First-principles data

| Compound | Symmetry | Theory | Result |
|---|---|---|---|
| Pd2Au5Zn5 | C2/m | r2SCAN | NN Pd–Zn separation 2.52 Å; NN Au–Zn separation 2.63 Å |
| CsBaVS4 | Pnma | r²SCAN+rVV10 | NN V–S separation 2.14 Å; NN Ba–S separation 3.17 Å; NN Cs–S separation 3.50 Å |
| hydrogen (H) | P63/mmc | r²SCAN+rVV10 | nearest-neighbour H–H distance 0.74 Å |
| caesium hexafluoromanganate(IV) (Cs2MnF6) | Fm-3m | r²SCAN+U | NN Mn–F separation 1.82 Å; NN Cs–F separation 3.19 Å |
| NaAc5S8 | I-4 | r²SCAN+rVV10 | NN Ac–S separation 3.00 Å; NN Na–S separation 3.02 Å |
| C20H30Cl2MnN8O4 | P-1 | r²SCAN+rVV10 | NN N–H separation 1.04 Å; NN C–H separation 1.07 Å; NN O–N separation 1.27 Å; NN C–N separation 1.32 Å; nearest-neighbour C–C distance 1.38 Å; NN H–Cl separation 2.06 Å |
| Ni9Sn2Te | P4/mmm | r2SCAN | nearest-neighbour Ni–Ni distance 2.60 Å; NN Ni–Sn separation 2.60 Å; NN Ni–Te separation 2.61 Å |
| Ti5Ru4Al | P4/mmm | r2SCAN | NN Ti–Ru separation 2.62 Å; NN Ti–Al separation 2.75 Å |